DFT results

a single Zr adatom at an A step (with a square microfacet) of Re(0001) by r2SCAN+rVV10 → nearest-neighbor Re distance at the step foot 2.62 Å, atoms-in-molecules (Bader) charge at the step foot 1.23 e, size of the Hirshfeld local spin moment at the step foot 0.00 μ_B